| Formula | Functional | Remark | n-type Schottky barrier [eV] | p-type Schottky barrier [eV] |
|---|---|---|---|---|
| R-3m MoB2(10-14) on P-3m1 SrZn2As2(10-11) | r2SCAN+rVV10 with HSE06 band edges | this method failed a lab check: a barrier's change between two metals on one substrate | 0.63 | 0.46 |